First-principles data

brownmillerite Ca2Al2O5, point defect Ca(i), at the defect's most favorable μ limit
functional: r2SCAN with HSE06 band edges
remark: further charges may be stable
formation energy with the Fermi level at midgap: 2.55 eV

SbO2F (#9), point defect Va(F)
functional: r2SCAN with HSE06 band edges
remark: further charges may be stable
no. of unpaired e⁻ (charge +1): 0.00
no. of unpaired e⁻ (charge 0): 1

Cd4Te3S (Pmm2), S vacancy
functional: DD-RSH-CAM
(+2/0) transition level above the valence band: 0.94 eV
(+2/0) transition level below the conduction band: 0.76 eV

2H-WSe2 (#194), point defect Li(i)
functional: r2SCAN+rVV10 with HSE06 band edges
(+1/0) donor level above the valence band: 1.45 eV
donor ionization energy (+1/0): 0.06 eV

bixbyite In2O3, (Hf(In) + C(O)) complex
functional: r²SCAN
remark: C_O–Hf_In(+2) has rearranged away from the named sites
metastable (+3/+2) triple donor level above the valence band: 1.19 eV
metastable (+2/+1) double donor level above the valence band: 1.82 eV

Ba4Sn3O10 (#139), point defect K(Ba), crystallographic site 4e, x/a = 0, y/b = 0, z/c = 0.3
functional: r2SCAN with HSE06 band edges
remark: further charges may be stable
0–0 transition energy for electron capture starting from charge state 0: 2.42 eV
lattice relaxation energy for electron capture by the 0 charge state: 0.85 eV
average phonon energy ⟨ħω⟩ for electron trapping at a defect of charge 0: 47 meV
HR factor S, lower limit (e⁻ capture, charge state 0): 18.1
configuration-coordinate crossing-point barrier for electron capture by the 0 charge state: 0.72 eV
free-to-bound emission peak (radiative electron capture, initial q = 0): 1.57 eV

AgI (#129)
functional: r2SCAN+rVV10
layer thickness d (between outermost atomic centres): 3.82 angstrom
strain ε of the layer when freed from the bulk: -1.1 %
bulk interlayer spacing: 6.44 angstrom
shortest interatomic distance between layers: 4.11 angstrom

monoclinic HfO2 (P21/c), Ti on Hf's site next to a vacancy of Hf
functional: HSE
remark: Ti_Hf–v_Hf(-4) may not be converged; Ti_Hf–v_Hf can rearrange into a lower defect
metastable (−3/−4) transition level above the valence band: 1.79 eV
metastable (−3/−4) transition level below the conduction band: 3.90 eV

ZnGa2Se4 (#111), point defect Se(Zn)
functional: r2SCAN with HSE06 band edges
(−1/−2) double acceptor level above the valence band: 1.91 eV
(−1/−2) double acceptor level below the conduction band: 0.26 eV

CaAl2Si2-type BaMg2As2 (P-3m1), interstitial As
functional: r2SCAN+rVV10 with HSE06 band edges
remark: further charges may be stable
zero-phonon line (ZPL) for hole capture at q = 0: 0.91 eV
dFC (hole capture, initial charge state 0): 0.42 eV
mean phonon energy ħω for hole capture at q = 0: 21 meV
lower bound on the Huang–Rhys factor S for hole capture in charge state 0: 19.9
classical NMP hole-capture barrier (initial charge state 0): 0.14 eV
emission maximum assuming radiative hole capture by a center of charge 0: 0.49 eV

Mn3Al10 (P63/mmc), Al migration by the interstitial mechanism, path: the easiest
functional: r2SCAN on a learned potential's paths
migration energy: 1.08 eV

CaGeN2 (I-42d), (100) surface, ending in N over half a plane of N and Ca2Ge2
functional: r²SCAN
E_surf: 1.94 J/m2

ordered PbZr0.75Ti0.25O3 (#107), neutral point defect Va(Zr), Zr-rich growth, Wyckoff site 4b at x = 0, y = 0.5, z = 0.28
functional: r²SCAN
remark: Another defect let the crystal relax to a form that is 3 meV per atom lower, so the crystal is unstable at 0 K
unrelaxed defect formation energy: 18.40 eV
Δμ_tot: 2 Bohr magnetons

α-PbO2-type MgF2, point defect Va(F)
functional: r2SCAN with HSE06 band edges
full width at half maximum of the emission band at 300 K for hole capture at charge 0: 0.89 eV

LiUBr4 (C2/m)
functional: r2SCAN+rVV10
magnitude of the U spin magnetic moment with spin-orbit coupling: 2.62 Bohr magnetons

Ba2Ir3O10 (#12)
functional: r²SCAN
nearest-neighbour Ir–O distance: 1.81 angstrom
nearest-neighbour Ba–O distance: 2.65 angstrom